We ran DFT (r2SCAN) on ScAuIn in P63/mmc and found that its maximum ρλ over the transport axes is 16.2 ×10⁻¹⁶ Ω m².